With PBEsol, we obtain for P substituting for S in manganese sulfide (MnS) (#166) (1 in 14) (remark: doubtful) a net spin magnetization integrated over the cell of 0.002 μ_B and a largest atomic spin magnetic moment of 3.862 μ_B.

With MACE-MPA-0+D3(BJ) (machine-learned potential), we obtain for Ba2Sn2HfZr3O12 (Cm) a compression modulus of 143 GPa.